Computed values

## an O vacancy with 2 Al in place of 2 Hf beside it near the interface of amorphous HfO2 on amorphous In2O3, 0.0 Å into the amorphous HfO2 from interface 1
hybrid DFT (HSE06) results
remark: one site in one model; the defect moves or rebonds away from this site; a nearby site is lower; a lower state of another sort isn't counted; this method missed its lab check
E<sub>t</sub> − E<sub>v</sub> (+2/0), a-In<sub>2</sub>O<sub>3</sub>: 1.73 eV